DFT results

We ran rev-vdW-DF2 on an ordered monolayer of the thiol C2H6S (R-SH → RS* + ½ H2, R = ethyl) on bare Cu(111) surface (5.21 molecules per nm², 2 per cell) (remark: without the metal adatoms that real thiolates bind) and found that its average number of molecule–surface bonds is 2.5 per molecule and its average length of the bonds between the molecule's sulfur and surface copper is 2.33 Å. When an ordered monolayer of the thiol C2H6S (R-SH → RS* + H*, R = ethyl, H* on a surface anion) on pristine m-HfO2(001) (3.79 molecules per nm², 1 per cell) is calculated with rev-vdW-DF2, the average number of molecule–surface bonds is 2 per molecule and the average length of the bonds between the molecule's sulfur and surface hafnium is 2.79 Å. When an ordered monolayer of the carboxylic acid C13H10O2 (R-COOH → RCOO* + ½ H2, R = biphenyl-4-yl) on clean TiN(100) surface (3.74 molecules per nm², 1 per cell) is calculated with rev-vdW-DF2, the average number of molecule–surface bonds is 2 per molecule and the average length of the bonds between the molecule's oxygen and surface titanium is 2.07 Å. We ran rev-vdW-DF2 on an ordered monolayer of the carboxylic acid C3H6O2 (R-COOH → RCOO* + ½ H2, R = ethyl) on bare W(110) (3.54 molecules per nm², 1 per cell) (remark: a carboxylate has bent over, and binds through its carbon too) and found that its average number of molecule–surface bonds is 6 per molecule, its average length of the bonds between the molecule's oxygen and surface tungsten is 2.19 Å and its average length of the bonds between the molecule's carbon and surface tungsten is 2.43 Å. We ran rev-vdW-DF2 on an ordered monolayer of the phosphonic acid C12H11O3P (R-PO(OH)2 → RPO3H* + H*, R = biphenyl-4-yl, H* on a surface anion) on clean Cu2O(111) surface (4.84 molecules per nm², 3 per cell) (remark: a non-stoichiometric surface may be more stable; not every molecule is bonded to the surface; protons moved, so the layer isn't quite the equation's product; includes a rearrangement of the surface) and found that its average number of molecule–surface bonds is 0.67 per molecule and its average length of the bonds between the molecule's oxygen and surface copper is 1.89 Å.